Q: What does HSE06 give for TlIn4I5 (space group Immm) (remark: doubtful)?
A: The hole effective mass mh* harmonically averaged over directions is 0.312 m0.

Q: What does PBEsol give for LiAgIn2Se3S (space group P1)?
A: The hole effective mass mh* harmonically averaged over directions is 0.327 m0, the VRH shear modulus G is 14.30 GPa, the modulus of elasticity (Hill average) is 38.58 GPa, the highest phonon frequency at q = 0 for the cell used in the calculation is 366.7 cm⁻¹, the excess enthalpy over a mechanical mixture of I-4 LiAgIn2S4 and I-4 LiAgIn2Se4 is 1.097 meV/atom and the νH is 0.349.

Q: What does PBEsol give for ordered Mg0.4Cd0.4Zn0.2Se (space group Imm2)?
A: The hole effective mass mh* harmonically averaged over directions is 0.643 m0, the VRH shear modulus G is 16.90 GPa, the modulus of elasticity (Hill average) is 45.72 GPa, the νH is 0.353 and the vL (polycrystal) is 3.990 km/s.

Task: estimate the PBEsol result for Ba2CaSe3 (space group P-3m1).
Answer: hole effective mass mh* harmonically averaged over directions 0.465 m0, VRH shear modulus G 24.77 GPa, modulus of elasticity (Hill average) 62.45 GPa, C11 72.46 GPa and C12 24.63 GPa

Task: estimate the r2SCAN-L result for Rb4AgH5 (space group R-3m).
Answer: hole effective mass mh* harmonically averaged over directions 1.256 m0

Task: estimate the PBEsol+U result for H4CuO2Br2 (space group C2/m) (remark: not the ground state; doubtful).
Answer: hole effective mass mh* harmonically averaged over directions 1.471 m0

Q: What does r2SCAN+rVV10 give for PbCdSe2 (space group R3m)?
A: The hole effective mass mh* harmonically averaged over directions is 0.790 m0.

Q: What does PBEsol give for ordered Cs0.75Rb0.25O (space group C2)?
A: The hole effective mass mh* harmonically averaged over directions is 3.675 m0, the VRH shear modulus G is 8.63 GPa, the modulus of elasticity (Hill average) is 23.56 GPa, the highest phonon frequency at q = 0 for the cell used in the calculation is 837.3 cm⁻¹, the excess enthalpy over a mechanical mixture of Cmce CsO and Cmce RbO is 2.964 meV/atom and the νH is 0.366.

Q: What does PBEsol give for BaCaSbF (space group P4/nmm) (remark: doubtful)?
A: The hole effective mass mh* harmonically averaged over directions is 0.841 m0.

Q: What does mBJ give for CrAlF6 (space group R-3) (remark: doubtful)?
A: The hole effective mass mh* harmonically averaged over directions is 5.491 m0.

Task: estimate the r²SCAN result for ordered In2S2Te0.5Se0.5 (space group Imm2) (remark: doubtful).
Answer: hole effective mass mh* harmonically averaged over directions 3.010 m0

Q: What does r2SCAN+D3(BJ)-ATM+SOC give for ordered Cs0.5Na0.5GeF3 (space group Pm) (remark: doubtful)?
A: The hole effective mass mh* harmonically averaged over directions is 1.869 m0.

Q: What does mTASK give for Li2Be2PAs (space group P-6m2)?
A: The hole effective mass mh* harmonically averaged over directions is 0.359 m0.

Q: What does r²SCAN give for SrPbO2 (space group Pmc2_1)?
A: The hole effective mass mh* harmonically averaged over directions is 0.406 m0.

Task: estimate the r²SCAN result for Ga2AlAs3 (space group C2221).
Answer: hole effective mass mh* harmonically averaged over directions 0.173 m0

Q: What does MS2 give for Rb2AsPS4 (space group P1) (remark: doubtful)?
A: The hole effective mass mh* harmonically averaged over directions is 2.200 m0.

Task: estimate the r2SCAN+SOC result for ordered PtGeTe0.5S0.5 (space group P2_1).
Answer: hole effective mass mh* harmonically averaged over directions 0.231 m0 and excess enthalpy over a mechanical mixture of P213 PtGeTe and P213 PtGeS 66.07 meV/atom

Task: estimate the r²SCAN result for CaLu2O4 (space group Fd-3m) (remark: doubtful).
Answer: hole effective mass mh* harmonically averaged over directions 1.801 m0

Task: estimate the rev-vdW-DF2 result for ordered K0.5Rb1.5PdH2 (space group Amm2).
Answer: hole effective mass mh* harmonically averaged over directions 1.685 m0

Task: estimate the PBEsol result for Al4SnAs2Se (space group I-42m).
Answer: hole effective mass mh* harmonically averaged over directions 0.348 m0, VRH shear modulus G 30.94 GPa, modulus of elasticity (Hill average) 79.22 GPa, C11 87.61 GPa, C12 47.77 GPa and C13 45.38 GPa

Q: What does r2SCAN+D3(BJ) give for NaBeN (space group P63/mmc) (remark: doubtful)?
A: The hole effective mass mh* harmonically averaged over directions is 0.663 m0.

Task: estimate the TASK result for BaCd3Se4 (space group P6_3/mmc) (remark: doubtful).
Answer: hole effective mass mh* harmonically averaged over directions 0.558 m0

Task: estimate the LMBJ result for ordered Sr0.25Ca0.75S (space group P4/mmm).
Answer: hole effective mass mh* harmonically averaged over directions 0.661 m0

Task: estimate the r2SCAN+D3(BJ) result for MgHgS2 (space group R-3m).
Answer: hole effective mass mh* harmonically averaged over directions 1.093 m0

Task: estimate the PBEsol result for KAuSe2O8 (space group P-1) (remark: doubtful).
Answer: hole effective mass mh* harmonically averaged over directions 4.262 m0

Task: estimate the TM result for KCuAgBiCl6 (space group R3) (remark: doubtful: it relaxed to a cell whose proportions differ from the given one's by over 8%).
Answer: hole effective mass mh* harmonically averaged over directions 4.456 m0

Task: estimate the r²SCAN result for YSc2AlN4 (space group Cmmm).
Answer: hole effective mass mh* harmonically averaged over directions 0.385 m0

Q: What does r²SCAN give for CaGa2Se4 (space group I422)?
A: The hole effective mass mh* harmonically averaged over directions is 0.642 m0.

Q: What does optB88-vdW give for Sn4PN7 (space group R3) (remark: doubtful)?
A: The hole effective mass mh* harmonically averaged over directions is 0.511 m0.

Q: What does PBEsol give for Li2BaI4 (space group C2/m) (remark: doubtful: two programs disagree under PBEsol)?
A: The hole effective mass mh* harmonically averaged over directions is 1.113 m0.

Task: estimate the r²SCAN result for ZnTa2N4 (space group Fd-3m).
Answer: hole effective mass mh* harmonically averaged over directions 0.327 m0

Task: estimate the vdW-DF3-opt2 result for Sn3MgO4 (space group Amm2).
Answer: hole effective mass mh* harmonically averaged over directions 0.923 m0